Calculated properties

HSE06 (on a learned potential's structures, which DFT didn't relax again where its forces were small, with any size correction from that potential's own relaxations, and in HSE06's lattice) predicts that Bi$_2$CuO$_4$ (P4/ncc) (ion: O, by: vacancy, directions: 1) (remark: here with no correction for the supercell's size) has a migration barrier for O by vacancies along the easiest path, by HSE06 of 0.69 eV.